rSCAN predicts that Ca2Fe2OS2F2 in I4/mmm, no. 139 has a magnetization M of 0.88 Bohr magnetons per atom.

r2SCAN meta-GGA gives ZnCd in Fd-3m, no. 227 a calculated bandgap of 0.00 eV.

PBE+D3(BJ) predicts that 3R-MoS2 in R3m, no. 160 ([0001]–[11-20] shear strain: +0.75%) has a ⟨dNN⟩ of 2.399 Å, a d_min(Mo–first shell) of 2.399 Å and a distance from Mo to its farthest first-shell neighbor of 2.401 Å.

DFT (PBE) gives Li5Co5B2 in F-43m, no. 216 a largest local magnetic moment (spin contribution) of 1.450 μB.

DFT (PBEsol) predicts that Sc4InN5 in C2/m (-0.5% uniaxial strain along [010]) has a length of lattice vector a of 10.54 Å, a cell parameter along the b axis of 3.177 Å, a cell parameter along the c axis of 7.797 Å, a density ρ of 5.315 g/cm³, a ⟨dNN⟩ of 2.207 Å and a d_min(In–first shell) of 2.305 Å.

PBE+U gives LiFe2Ni3O8 in R3m, no. 160 a length of lattice vector a of 5.897 Å and a cell parameter along the c axis of 14.41 Å.

DFT (PBEsol) predicts that MgZnNF in P3m1, no. 156 has a mean atomic volume of 13.6 Å3/atom.

DFT (PBEsol) predicts that Li2Sn in Fm-3m, no. 225 has a DOS within ~0.2 eV of EF of 0.638 states/eV per atom and a mean Fermi velocity ⟨vF⟩ of 6.599 10⁵ m/s.

MACE-MPA-0 (machine-learned potential) predicts that CrFeB8 in P2/m, no. 10 (uniaxial [100] strain of +3%) has an energy difference ΔE with respect to the unstrained lattice of 8.750 meV/atom and a σ_uniaxial (tensile > 0) of 12.52 GPa.

DFT (PBEsol) gives CoFe in Cmmm (-1% biaxial strain in the (001) plane) a distance from Co to its farthest first-shell neighbor of 2.424 Å and an out-of-plane strain normal to (001) of 0.717 %.

PBE+D3(BJ) predicts that NbMoS4 in R3m, no. 160 has a mean atomic volume of 17.7 Å3/atom.

As measured, ZrN (Fm-3m) has a bulk modulus of 249 GPa (cubic rocksalt). r2SCAN meta-GGA predicts that cubic ZrN has a K0 of 263 GPa.

DFT (PBE) predicts that CoAgSi2 in Pmn21 has a mean atomic volume of 14.3 Å3/atom.

DFT (PBEsol) predicts that In2Al3BN6 in Cm, no. 8 has an electron band mass of 0.25 m0.

DFT (PBE) predicts that FeCoMnNi in P4mm, no. 99 (lattice fixed to that of FeCoPtNi) (remark: doubtful) has a mean Fermi velocity ⟨vF⟩ of 2.351 10⁵ m/s.

DFT (PBE) gives Ga2SbAs in Pmm2, no. 25 (-1% biaxial strain parallel to (001)) a mean atomic volume of 26.5 Å3/atom.